Computed values

crystal, case, functional, indium–fluorine distance (centre to ligand) [Å], distance between the indium and chlorine atoms [Å], smallest Cl–In–F bond angle [degrees], θ_max(Cl–In–F) [degrees], F–In–F valence angle [degrees]
gaseous InF2Cl, name: chlorodifluoroindium, ωB97X-D3(BJ), 1.925, 2.270, 122, 123, 115